{"formula": "Cd2ZnS3", "sg": "I-4m2, no. 119", "case": "[100] axis strained uniaxially by +2%", "xc": "HSE06@PBE", "theoretical direct gap Eg,dir [eV]": 2.218}
{"formula": "In3Bi", "sg": "Fm-3m, no. 225", "xc": "RPBE", "V/N [A^3/atom]": 30.5}
{"formula": "VNbO4", "sg": "P-4m2, no. 115", "case": "6 GPa", "xc": "revPBE", "net magnetization [μB per atom]": 0.33}
{"formula": "TaNbAsP", "sg": "Pmm2, no. 25", "case": "biaxially strained by +1.5% in the (001) plane, cell otherwise fixed", "xc": "PBE", "remark": "doubtful", "N(E) within ~0.2 eV of EF [states/eV per atom]": 0.108}